DFT results

crystal & space group & system & functional & remark & substitutional energy [eV] \\
\hline
Pt6AuSn & P4/mmm & Cu substituting for Au, 1 in 4 & r2SCAN+SOC & - & -0.52 \\
ScZrP$_{2}$ & No. 123 & P-site B (B$_\text{P}$) (next to 2 Sc and 4 Zr), 1 out of 16 & HSE & doubtful: it includes the strain energy of another functional's geometry & 1.91 \\
Hg10SSeTe8 & P1 & Bi substituting for Te (site 7 of 8), 1 in 16 & AM05 & doubtful: it includes the strain energy of another functional's geometry & 1.06 \\
Ti$_{8}$C$_{4}$O$_{3}$ & No. 12 & C-site Ge (Ge$_\text{C}$) (site 3 of 3), 1 out of 8 & GGA-PBEsol & - & 3.98 \\